Calculations on the calcium palladium silicide Ca3PdSi3 (C2/m) with DFT (r2SCAN) yield a plasma frequency of 2.72 eV, a rms Fermi velocity of 4.44 ×10⁵ m/s, a resistivity times mean free path of 30.6 ×10⁻¹⁶ Ω m², a lowest plasma frequency of 1.81 eV, a highest plasma frequency of 3.66 eV and a resistivity times mean free path along best axis of 18.1 ×10⁻¹⁶ Ω m².
With DFT (r2SCAN), we obtain for La2RuCu (Amm2) a plasma frequency of 3.83 eV, a rms Fermi velocity of 4.49 ×10⁵ m/s, a resistivity times mean free path of 15.5 ×10⁻¹⁶ Ω m², a lowest plasma frequency of 3.36 eV, a highest plasma frequency of 4.19 eV and a resistivity times mean free path along best axis of 13.1 ×10⁻¹⁶ Ω m².
Calculations on Sr3Pt2Al2 (Pbcm) with DFT (r2SCAN) yield a plasma frequency of 2.00 eV, a rms Fermi velocity of 2.79 ×10⁵ m/s, a resistivity times mean free path of 37.3 ×10⁻¹⁶ Ω m², a lowest plasma frequency of 1.28 eV, a highest plasma frequency of 2.58 eV and a resistivity times mean free path along best axis of 24.6 ×10⁻¹⁶ Ω m².
Calculations on the Ti-Ni-Rh compound Ti2NiRh2 (Cmc2_1) with DFT (r2SCAN) yield a plasma frequency of 2.00 eV, a rms Fermi velocity of 2.03 ×10⁵ m/s, a resistivity times mean free path of 27.1 ×10⁻¹⁶ Ω m², a lowest plasma frequency of 1.76 eV, a highest plasma frequency of 2.24 eV and a resistivity times mean free path along best axis of 21.2 ×10⁻¹⁶ Ω m².
Calculations on the platinum indium antimonide Pt12InSb3 (Fmm2) with DFT (r2SCAN) yield a plasma frequency of 2.41 eV, a rms Fermi velocity of 3.33 ×10⁵ m/s, a resistivity times mean free path of 30.7 ×10⁻¹⁶ Ω m², a lowest plasma frequency of 1.27 eV, a highest plasma frequency of 2.95 eV and a resistivity times mean free path along best axis of 21.9 ×10⁻¹⁶ Ω m².
Calculations on NbV4W3 (Pmmm) with DFT (r2SCAN) yield a plasma frequency of 6.54 eV, a rms Fermi velocity of 4.74 ×10⁵ m/s, a resistivity times mean free path of 6.12 ×10⁻¹⁶ Ω m², a lowest plasma frequency of 5.68 eV, a highest plasma frequency of 7.50 eV and a resistivity times mean free path along best axis of 4.68 ×10⁻¹⁶ Ω m².
Calculations on the Ba-Zn-Ga compound Ba2ZnGa7 (P-4m2) with DFT (r2SCAN) yield a plasma frequency of 3.90 eV, a rms Fermi velocity of 7.18 ×10⁵ m/s, a resistivity times mean free path of 24.7 ×10⁻¹⁶ Ω m², a lowest plasma frequency of 2.79 eV, a highest plasma frequency of 4.35 eV and a resistivity times mean free path along best axis of 20.3 ×10⁻¹⁶ Ω m².
Calculations on the In-Ga-Al compound InGa2Al2 (P4/mbm) with DFT (r2SCAN) yield a plasma frequency of 8.95 eV, a rms Fermi velocity of 12.3 ×10⁵ m/s, a resistivity times mean free path of 8.03 ×10⁻¹⁶ Ω m², a lowest plasma frequency of 7.84 eV, a highest plasma frequency of 10.83 eV and a resistivity times mean free path along best axis of 5.91 ×10⁻¹⁶ Ω m².
With DFT (r2SCAN), we obtain for the magnesium nickel silicide Mg2NiSi (P6_3/mmc) a plasma frequency of 4.95 eV, a rms Fermi velocity of 6.25 ×10⁵ m/s, a resistivity times mean free path of 14.2 ×10⁻¹⁶ Ω m², a lowest plasma frequency of 3.42 eV, a highest plasma frequency of 5.56 eV and a resistivity times mean free path along best axis of 12.4 ×10⁻¹⁶ Ω m².
Calculations on the copper nickel manganese sulfide CuNiMnS4 (Imma) with DFT (r2SCAN) yield a plasma frequency of 1.79 eV, a rms Fermi velocity of 2.59 ×10⁵ m/s, a resistivity times mean free path of 43.7 ×10⁻¹⁶ Ω m², a lowest plasma frequency of 1.65 eV, a highest plasma frequency of 2.04 eV and a resistivity times mean free path along best axis of 36.4 ×10⁻¹⁶ Ω m².
With DFT (r2SCAN), we obtain for the Sc-Pd-Ag compound Sc11Pd4Ag9 (Cmmm) a plasma frequency of 3.65 eV, a rms Fermi velocity of 3.75 ×10⁵ m/s, a resistivity times mean free path of 15.1 ×10⁻¹⁶ Ω m², a lowest plasma frequency of 3.18 eV, a highest plasma frequency of 4.12 eV and a resistivity times mean free path along best axis of 12.9 ×10⁻¹⁶ Ω m².
Calculations on the Ba-In-Bi compound Ba2In15Bi2 (R-3m) with DFT (r2SCAN) yield a plasma frequency of 4.32 eV, a rms Fermi velocity of 6.79 ×10⁵ m/s, a resistivity times mean free path of 19.3 ×10⁻¹⁶ Ω m², a lowest plasma frequency of 4.08 eV, a highest plasma frequency of 4.76 eV and a resistivity times mean free path along best axis of 16.5 ×10⁻¹⁶ Ω m².